- rutile stannic oxide, (v_O + H_i) complex, charge +1, C2v symmetry: DFT-r2SCAN (remark: the H fills the vacancy) interatomic distance d_H–Sn from the defect H, averaged over 3 adjacent Sn atoms 2.140 Å, total magnetic moment (spin contribution) 0 μB